When Hf4Os3Au (space group Im-3m) is calculated with r2SCAN, the rigidity modulus is 92 GPa and the Young's modulus (Y) is 240 GPa.
We ran r2SCAN on Ba2MgMn2Zn5Ge2As2 (space group I4/mmm) and found that its rigidity modulus is 33 GPa and its Young's modulus (Y) is 83 GPa.
We ran r2SCAN+U on Fe3CrO6 (space group Cm) and found that its rigidity modulus is 62 GPa and its Young's modulus (Y) is 164 GPa.
We ran r2SCAN on NbVO5 (space group Pnma) and found that its rigidity modulus is 43 GPa and its Young's modulus (Y) is 115 GPa.
We ran r2SCAN on Rh3Sn (space group Pmmn) and found that its rigidity modulus is 70 GPa and its Young's modulus (Y) is 189 GPa.
When HfZrSe2 (space group Pmmn) is calculated with r2SCAN+rVV10, the rigidity modulus is 73 GPa and the Young's modulus (Y) is 184 GPa.
We ran r2SCAN on Mo7N24 (space group Im-3m) and found that its rigidity modulus is 22 GPa and its Young's modulus (Y) is 60 GPa.
We ran r2SCAN on Mn2BiSb (space group Pmmn) and found that its rigidity modulus is 29 GPa and its Young's modulus (Y) is 74 GPa.
We ran r2SCAN on WReCo2 (space group Amm2) and found that its rigidity modulus is 71 GPa and its Young's modulus (Y) is 195 GPa.
We ran r2SCAN on ZrRe4B5 (space group Cmcm) and found that its rigidity modulus is 112 GPa and its Young's modulus (Y) is 299 GPa.
When Nb2WO5I6 (space group C2) is calculated with r2SCAN+D4, the rigidity modulus is 11 GPa and the Young's modulus (Y) is 29 GPa.
When CuOs3O8 (space group Cmmm) is calculated with r2SCAN+U, the rigidity modulus is 85.2 GPa and the Young's modulus (Y) is 228 GPa.
We ran r2SCAN on W3Co5B2 (space group Cmmm) and found that its rigidity modulus is 133 GPa and its Young's modulus (Y) is 345 GPa.
We ran PBEsol on Ba9Nb5Mo7O36 (space group C2) and found that its rigidity modulus is 113 GPa and its Young's modulus (Y) is 284 GPa.
When ScRe3Fe8Be4 (space group Pm-3m) is calculated with r2SCAN, the rigidity modulus is 78 GPa and the Young's modulus (Y) is 200 GPa.
We ran r2SCAN on LiMn2In (space group Fm-3m) and found that its rigidity modulus is 37 GPa and its Young's modulus (Y) is 91 GPa.